Task: estimate the optB88-vdW//rev-vdW-DF2 result for CHCCHCH(C)O/Mo(111) (remark: the same calculation in rev-vdW-DF2 missed its lab check; some starts fell apart, so it may be short-lived).
Answer: ΔE_form with CH₄, H₂O and H₂ gases as the energy reference 4.17 eV

Task: estimate the LAK on r²SCAN geometries result for a Ga atom (bonded to 4 O; 3.02 Å from the defect) at interstitial H (charge -1; as H on metal; nearest metals Zn at 1.7 Å, Ga at 1.8 Å, Ga at 3.0 Å, Zn at 3.3 Å and Ga at 3.3 Å) in amorphous InGaZnO₄ quenched at 3 K/ps (remark: such values missed their lab check; a learned potential made the glass; usually not the lowest form at this charge; includes a lasting rearrangement of the glass).
Answer: quadrupole interaction constant C_Q of the ⁷¹Ga nucleus 19.5 MHz

Q: What does rev-vdW-DF2 give for Cu in place of one Pt atom 4.6 Å below the Pt(111) surface (remark: this method missed its lab check on pure metals)?
A: The E_sub (Cu replacing Pt, solid Cu and Pt as references) is -0.48 eV.

Q: What does r²SCAN+rVV10//rev-vdW-DF2 give for Al(CH₃)F₂* → Al(CH₃)F* + F* on the Al-terminated Al₃Ta(110) surface (remark: this method puts whole depositions too far uphill)?
A: The ΔEr (each adsorbed species calculated separately) is 0.82 eV.

Q: What does HSE06-D3(BJ)//r²SCAN+rVV10 give for the reaction O-Hf(NEtMe)3* + NH2 → O-Hf(NEtMe)2(NMeCHMe)* + NH3 (hydrogen abstraction by a radical; following O-H* + Hf(NEtMe)4 → O-Hf(NEtMe)3* + HNEtMe; the grafted Hf is bonded to one O and one OH of the surface) on hydroxylated α-cristobalite SiO₂(101) with 4.9 single silanols per nm² (1.63 nm² supercell) (remark: not checked against measurements)?
A: The adsorption energy prior to reaction, negative for binding is -0.07 eV, the reaction energy with both reactants and products at infinite separation is -0.89 eV, the E_rxn with the gaseous product still adsorbed, relative to the separated reactants is -1.03 eV and the desorption energy of the volatile product is 0.14 eV.

Q: What does LAK give for MgGa [No. 88] (crystal structure from r2SCAN)?
A: The Fermi velocity averaged over the Fermi surface is 8.62 ×10⁵ m/s.

Task: estimate the GGA-PBEsol result for Ca-Zr co-doped wurtzite GaN with 16.7% Ca and 16.7% Zr on the cation sites (zero stress, single Ga₃₂Ca₈Zr₈N₄₈ SQS, monodomain state) (remark: not checked against measurements).
Answer: C11 231 GPa, C12 119 GPa, C13 108 GPa, C33 204 GPa and C44 61 GPa

Task: estimate the rev-vdW-DF2 result for the band of the bend of OH bonded to Hf (mixed with the torsion of OH bonded to Hf; the lower in wavenumber of 2 such; one mode per cell) at the reacting site after the step Mo(CO)6 → Mo(CO)5* + CO on hydroxyl-terminated monoclinic HfO₂(-111) with 2.3 terminal and 2.3 bridged OH per nm² (1.3 nm² surface cell) (remark: not checked against measurements; the product may have lower forms; less sure, as it couples to atoms that were held).
Answer: IR band intensity per simulation cell (electric field along the surface normal) 9.1 km/mol

Q: What does rev-vdW-DF2 give for the reaction MoOBr2* → MoOBr* + Br* on Mo/N-terminated β-Mo2N(001) (remark: this method puts whole depositions too far uphill)?
A: The ΔEr (each adsorbed species calculated separately) is -0.97 eV.

Task: estimate the ωB97M-V//ωB97X-D3(BJ) result for gaseous MeCp (name: methylcyclopentadienyl radical).
Answer: anion relaxation energy (E_relaxed − E_neutral geometry) -0.19 eV

Q: What does optB88-vdW//r²SCAN+rVV10 give for H2 adsorbed on Cu2O(100) with 5.6 bridging OH per nm² (a model of copper's native oxide), carrying the product of O-H* + RuO4 → O-RuO3(OH)* (surface cell area 1.43 nm²) (remark: not checked against measurements; the precursor's own reaction is doubtful)?
A: The adsorption energy of the intact molecule, negative when bound is -0.10 eV.

Task: estimate the r²SCAN on HSE06 geometries result for a hydrogen–magnesium defect pair (Hᵢ–Mg_Al) in alpha-alumina [No. 167] (Q = +2, S = 1, ~C1).
Answer: integrated spin density summed over all Al sites -0.04 electrons, integrated spin density summed over all H sites 0.00 electrons, integrated spin density summed over all Mg sites 0.00 electrons and integrated spin density summed over all O sites 2.04 electrons

Task: estimate the r²SCAN result for the anti-phase boundary on the (001) plane in scandium trialuminide [No. 221] (R = 1/2[110]) (remark: this method missed its lab check).
Answer: planar fault energy 372 mJ/m²

Task: estimate the scalar-relativistic MP2 result for the isolated neutral Mo–Mo diatomic system (head-on impact, CM-frame energies, lowest electronic state obtained) (remark: not checked against measurements).
Answer: r_min at 1000 eV 0.671 Å and r_min at 3000 eV 0.4756 Å

Task: estimate the ωB97M-V//r²SCAN+rVV10 result for the reaction BuPO3H2* → BuPO3H2 at a full inhibitor layer of butylphosphonic acid (bound by BuPO3H2 + OH* → PC4H10O3* + H2O; 4.5 per nm²) on hydroxylated m-ZrO₂(-111) surface (4.5 bridging OH/nm²) (surface cell area 1.33 nm²) (remark: r2SCAN+rVV10 missed its lab check on layers' densities and losses).
Answer: reaction energy with products at infinite separation 2.40 eV

Q: What does HSE06 give for oxygen vacancy near the Al₂O₃/Al₀.₂₅Ga₀.₇₅N(0001) interface (N-face (000-1) Al₀.₂₅Ga₀.₇₅N/a-Al₂O₃ interface 2, site 2.9 Å into the Al₂O₃, bonded to 3 Al) (remark: one site in one model; this method missed its lab check)?
A: The isotropic HFCC (27Al) of the atom with the largest spin population, charge state +1 is 417.2 MHz.

Task: estimate the r²SCAN result for an In atom (bonded to 5 O; 2.50 Å from the defect) at an O vacancy holding one H (charge -1; as H on metal; the missing O was bonded to 3 In and 1 Ga; nearest metals Ga at 1.4 Å, In at 2.0 Å, In at 2.5 Å, In at 3.6 Å and Ga at 3.9 Å) in amorphous mixed oxide of indium, gallium and zinc in the atomic proportions 3:1:1 (remark: such values missed their lab check, which had only other elements; a learned potential made the glass; metals trap two of the electrons, and in HSE06 such forms are almost never as stable as charge +1).
Answer: ¹¹⁵In quadrupolar coupling constant C_Q -212 MHz and electric field gradient asymmetry parameter 0.24

Q: What does r²SCAN-D4//ωB97X-D3(BJ) give for the gas-phase protolysis Pt(CH3)3Cp + HCl → Pt(CH3)2CpCl + CH4 (remark: the same calculation in ωB97M-V missed its lab check on activation energies)?
A: The TS enthalpy at 298 K relative to separated reactants (singlet pathway, step 1 of 2) is 103.2 kJ/mol.

Task: estimate the HSE06 on r²SCAN geometries result for an O atom (bonded to 1 In, 2 Ga and 1 Zn; 2.83 Å from the defect) at an O vacancy holding one H (charge +1; as H on metal; the missing O was bonded to 2 In and 1 Ga; nearest metals Ga at 1.6 Å, In at 2.1 Å, In at 2.9 Å, In at 3.1 Å and Ga at 3.2 Å) in amorphous In-Ga-Zn oxide (In:Ga:Zn = 4:2:3) (remark: such values missed their lab check; a learned potential made the glass; the sign means little, as η is near 1).
Answer: nuclear quadrupole coupling constant C_Q of ¹⁷O 3.71 MHz

Task: estimate the harmonic transition-state theory on rev-vdW-DF2 result for the reaction Al(C2H5)Cl* → AlCl* + C2H5* on Al/Rh-terminated RhAl(110) (remark: this method missed its lab check on barriers).
Answer: log10 of the forward rate constant in s⁻¹ at 200 °C 7.1, log10 of the forward rate constant in s⁻¹ at 300 °C 8.0, log10 of the forward rate constant in s⁻¹ at 400 °C 8.6 and common logarithm of the rate constant of the back reaction in s⁻¹ per site, at 300 °C and unit coverages 8.6

Q: What does vdW-DF2 give for trimethylgallium adsorbed on an adsorbate-free Rh(111) surface (coverage 1.01 per nm², reacted: split into GaCH3 (on Rh) and 2 × CH3 (on Rh), 2 Ga-C bonds opened)?
A: The length of the shortest adsorbate-to-surface Ga-Rh bond is 2.52 Å.

Q: What does transition-state theory on CCSD(T)//PBE0-D3(BJ) give for the gas-phase reaction ZnF2 + H2O → ZnF(OH) + HF (remark: not checked against measurements; the saddle lies below the separated products; the reactants first form a complex; the barrier from the reactants' complex may be much higher)?
A: The log10 of the reaction frequency per molecule (s⁻¹) in 100 Pa of co-reactant at 200 °C is 5.3, the log10 of the reaction frequency per molecule (s⁻¹) in 100 Pa of co-reactant at 300 °C is 5.5 and the log10 of the reaction frequency per molecule (s⁻¹) in 100 Pa of co-reactant at 400 °C is 5.2.

Task: estimate the HSE06 result for a hydrogen–palladium defect pair (Hᵢ–Pd_Si) in silicon (total magnetic moment 1 μB for q = 0 and 0 μB for q = -1) (remark: the spin is unsure; one vibration describes it poorly; such values missed their lab check).
Answer: Huang–Rhys factor S for relaxation in charge state 0 from the geometry of charge state -1 7.9, effective phonon frequency ħΩ for charge state 0 in the 0/-1 configuration coordinate diagram 24 meV, Huang–Rhys factor S for relaxation in charge state -1 from the geometry of charge state 0 11, effective phonon frequency ħΩ for charge state -1 in the 0/-1 configuration coordinate diagram 18 meV, PL band width W(0 K) for electron capture by the 0 state 0.09 eV and full width at half maximum of the emission band at 0 K for hole capture at charge -1 0.06 eV

Task: estimate the PBEsol (partly with r²SCAN force constants) + T-matrix and Boltzmann transport result for a bromine atom occupying a nitrogen lattice site (BrN) in gallium nitride (charge state +2, free-carrier scattering neglected, defect concentration 1 × 10²⁰ cm⁻³) (remark: the same calculation in r2SCAN missed its lab check on dopants that give free carriers; the defect's scattering is probably a little low).
Answer: average inverse relaxation time for phonon-defect scattering at 1 THz (force-constant change ΔK only) 0.062 ns⁻¹, average inverse relaxation time for phonon-defect scattering at 1.5 THz (force-constant change ΔK only) 0.37 ns⁻¹, average inverse relaxation time for phonon-defect scattering at 2 THz (force-constant change ΔK only) 1.5 ns⁻¹, average inverse relaxation time for phonon-defect scattering at 3 THz (force-constant change ΔK only) 69 ns⁻¹, average inverse relaxation time for phonon-defect scattering at 4 THz (force-constant change ΔK only) 88 ns⁻¹ and average inverse relaxation time for phonon-defect scattering at 6 THz (force-constant change ΔK only) 75 ns⁻¹

Task: estimate the r²SCAN+rVV10 result for the Mo_4 cluster on a 1T-SnS₂ monolayer (most stable configuration found, no reaction with the surface) (remark: this method missed its lab check; rests on an intact structure that is metastable against reacting with the surface).
Answer: binding energy per atom relative to isolated adatoms (positive = bound) 0.15 eV, E_detach (one atom to an isolated adatom) 1.52 eV, formation energy per atom relative to the bulk metal 2.06 eV, binding energy per atom relative to free atoms (positive = bound) 3.93 eV and fragmentation energy, N → 2 + 2 atoms, both fragments adsorbed 2.77 eV

Task: estimate the GGA-PBEsol result for tetragonal palladium oxide (crystal structure from r2SCAN) (remark: it has a gap, or nearly one, in some functional, so may be no metal).
Answer: Fermi velocity averaged over the Fermi surface 2.92 ×10⁵ m/s

Task: estimate the ωB97M-V//ωB97X-D3(BJ) result for the gas-phase reaction Ru(cyclo[CHCHCHCHN])(EtCp) + Si(NH2)4 → Ru(NHSi(NH2)3)(EtCp) + cyclo[CHCHCHCHNH] (second reactant: a molecular model of an amino group; surface modeled: silicon nitride) (remark: not checked against measurements; the new group bends back onto the metal, which a surface may not allow).
Answer: 298 K reaction enthalpy 110.6 kJ/mol, reaction Gibbs free energy (T = 100 °C, p = 1 bar) 104.1 kJ/mol, reaction Gibbs free energy (T = 200 °C, p = 1 bar) 103.2 kJ/mol, reaction Gibbs free energy (T = 300 °C, p = 1 bar) 102.5 kJ/mol and reaction Gibbs free energy (T = 400 °C, p = 1 bar) 102.0 kJ/mol

Task: estimate the HSE06 on r²SCAN geometries result for an O atom (bonded to 3 In; 3.60 Å from the defect) at interstitial H (charge -1; as a hydroxyl; nearest metals In at 2.3 Å, Zn at 2.4 Å, In at 2.6 Å, In at 2.7 Å and In at 3.4 Å) in amorphous mixed oxide of indium, gallium and zinc in the atomic proportions 4:1:1 (remark: such values missed their lab check; a learned potential made the glass; it may ionize in a larger cell; metals trap two of the electrons, and in HSE06 such forms are almost never as stable as charge +1; includes a lasting rearrangement of the glass).
Answer: nuclear quadrupole coupling constant C_Q of ¹⁷O 5.91 MHz

Q: What does r²SCAN+rVV10 give for one Zn atom on a free-standing 1H-MoSe₂ sheet with a MoSe3 vacancy complex cut from the top side, three Se neighbours of the missing Mo being absent (relaxed adsorption geometry, approach from above) (remark: this method missed its lab check)?
A: The height relative to the layer mid-plane (negative below) is 0.18 Å.

Task: estimate the r²SCAN+rVV10//rev-vdW-DF2 result for C2H4 adsorbed on Si-terminated hexagonal MoSi2(10-11) (remark: the same calculation in rev-vdW-DF2 missed its lab check on binding energies).
Answer: harmonic free energy of adsorption at 10 Pa and 200 °C -0.42 eV, harmonic free energy of adsorption at 10 Pa and 300 °C -0.16 eV and harmonic free energy of adsorption at 10 Pa and 400 °C 0.09 eV

Task: estimate the ωB97M-V//ωB97X-D3(BJ) result for gaseous Ru(allyl)I(CO)3 (name: (allyl)tricarbonyliodoruthenium).
Answer: I 5p component of the MO emptied upon vertical ionization 88 %, C 2p component of the MO emptied upon vertical ionization 5 %, Ru 4d component of the MO emptied upon vertical ionization 4 % and root-mean-square radius of the orbital emptied on vertical ionisation 1.7 Å

Task: estimate the r²SCAN+rVV10 + harmonic transition-state theory on rescaled r²SCAN geometries and vibrations result for hydrogen interstitial migration in tungsten mononitride [No. 221] (without tunneling correction, p(H₂) = 1 bar, dilute limit assumed, compound formation ignored) (remark: not checked against measurements).
Answer: log₁₀ of the permeability Φ (atoms m⁻¹ s⁻¹) at 100 °C -5.6, log₁₀ of the permeability Φ (atoms m⁻¹ s⁻¹) at 400 °C 5.6 and log₁₀ of the permeability Φ (atoms m⁻¹ s⁻¹) at 800 °C 10.9